According to r2SCAN, B trapped at a vacancy in Ta in P42/mnm (the lowest of the inequivalent Ta sites, B next to 10 Ta) (remark: rough, from a coarse k-mesh) has a relaxation volume of -11.4 Å3.
According to r2SCAN, the V_Al–He complex in Ru2Al3 in I4/mmm (the lowest of the inequivalent Al sites, He next to 9 Al and 5 Ru) has a lowest of the three local vibrational mode energies of He (host atoms fixed) of 53 meV, a He vibrational energy ħω (middle of three modes, frozen host lattice) of 53 meV and a highest vibrational mode energy ħω of He (host atoms fixed) of 63 meV.
At the harmonic transition-state theory on RPBE//rev-vdW-DF2 level, the reaction AlH2(N(CH3)2)* → AlH(N(CH3)2)* + H* on Al-terminated Ni2Al3(10-11) shows a base-10 logarithm of the forward reaction rate constant in s⁻¹ at 200 °C of 7.9, a base-10 logarithm of the forward reaction rate constant in s⁻¹ at 300 °C of 8.9, a base-10 logarithm of the forward reaction rate constant in s⁻¹ at 400 °C of 9.5, a log10 of the reverse rate constant in s⁻¹ at 300 °C, per site at unit coverages of 9.0 and a log10 of the reaction probability per incident gas molecule at 300 °C of 0.0.
At the PBEsol on r2SCAN geometries level, Be impurity in AuAl2 in Fm-3m (rich limits set by the pure elements or spontaneous vacancies, ignoring other compounds) (remark: the same calculation in r2SCAN missed its lab check) shows an activation energy for Al-vacancy-mediated diffusion at equilibrium under Au-rich conditions, referenced to the most stable site of 2.35 eV and a Q (V_Al mechanism, equilibrium, Al-rich, from the most stable site) of 3.54 eV.
At the TASK level, interstitial O near SiO2 on Si-strained Si0.5Ge0.5(001) (3.7 Å into the amorphous SiO2 from interface 2, bonded to 1 O + 1 Si at charge 0, bonded to 2 Si at charge -2) (remark: one site in one model; shallow levels aren't counted; its depth differs with its charge) shows a defect charge q stable over the whole Si0.5Ge0.5 bandgap of -2 e.
At the PBEsol ΔSCF on r2SCAN+rVV10 geometries level, a C atom (in C4F5; bonded to 2 C, and to O of the surface) of reacted hexafluorobutadiene (split into C4F5 (on O) and F (on Hf)) on aminated monoclinic HfO2(001), with 3.8 bridging NH2 and 3.8 bridging OH per nm² (coverage 0.95 per nm²) (remark: its lab check passed, but had no case like this; the surface is metastable, as it has a lower form; other products may be lower) shows a C 1s binding energy (referenced to the vacuum level of the adsorbate-free surface, calibrated to one measured line) of 291.04 eV.
According to r2SCAN+rVV10, monolayer TaOClI in the NbOI2 structure with alternating Cl and I bridges and metal–metal dimers across the Cl bridges (in a form with the metals paired across the other halogen, from a polar start, on its own relaxed lattice) (remark: not checked against measurements; it has no polar well) has a total energy with respect to the polar structure of 1.25 meV per 8-atom cell.
At the DD-PBE0 on HSE06 geometries level, the V_O-N_O complex in cubic Y2O3 (charge 0, spin 1/2, about C1 symmetry) shows a net unpaired spin on all nitrogen atoms combined of 0.03 electrons, a net unpaired spin on all oxygen atoms combined of 0.23 electrons and a net unpaired spin on all yttrium atoms combined of 0.73 electrons.
At the r2SCAN+rVV10 level, the etch step (*C)3Si• + HF(g) → (*C)3SiF + H(g) (the dangling bond taking F from HF) on 4H-SiC(0001), with one H on each top Si atom (0.98 nm² cell) (remark: on the hexagonally stacked one of this polytype's two terraces; charges from the smooth valence density) shows a Bader effective charge of the reacting Si atom at the reaction's saddle point of 2.62 e, a Bader effective charge of the reacting F atom at the reaction's saddle point of -0.67 e and a Bader effective charge of the reacting H atom at the reaction's saddle point of 0.05 e.
At the r2SCAN+rVV10 level, a Sb atom (in C6H18ClSb2Si2; bonded to 2 Si and Sb) of the adsorbed product of the step O-SbCl2* + Sb(SiMe3)3 → O-SbCl(Sb(SiMe3)2)* + SiMe3Cl (earlier: SbCl3 binds at O-H and loses Cl as HCl) on α-cristobalite SiO2(101) with 4.9 single silanols per nm² (coverage 0.61 per nm²) (remark: the product may have lower forms) shows a distance from Sb to its nearest bonded Si neighbour of 2.58 Å, a maximum bond distance r_max(Sb–Si) of 2.59 Å, an interatomic distance between bonded Sb atoms of 2.84 Å and a vertical distance above the highest heavy atom of the adsorbate-free surface of 2.1 Å.
According to r2SCAN, an O atom (bonded to 4 Zn; 3.24 Å from the defect) at an O vacancy (charge +2; the missing O was bonded to 1 Ga and 3 Zn; nearest metals Zn at 2.2 Å, Zn at 2.4 Å, Zn at 2.8 Å, Ga at 2.9 Å and Ga at 3.1 Å) in non-crystalline Ga-Zn oxide of metal composition Ga:Zn = 1:5 (remark: not checked against measurements; a learned potential made the glass; includes a lasting rearrangement of the glass; without the cell's charged background, about 0.2 eV higher per unit of positive charge; with the core hole its sign may differ) has an initial-state O 1s binding energy relative to the average for oxygen in the defect-free film of -0.14 eV and an initial-state O 1s core-level binding energy shift relative to the same atom in the defect-free structure of -0.03 eV.
At the r2SCAN+rVV10 level, the band of the bend of CH bonded to two C and W (mixed with the C-C stretch of CH bonded to two C and W; the 7th highest in wavenumber of 7 such; 3 modes per cell) at the reacting site after the step aniline → NHPh* + H* (aniline dissociates at a bond to H) on pristine W(110) (1.1 nm² cell) (remark: such values missed their lab check in r2SCAN+rVV10; the product may have lower forms) shows a harmonic vibrational frequency of the band's lowest mode of 672 cm⁻¹ and a highest harmonic normal-mode frequency within the band of 731 cm⁻¹.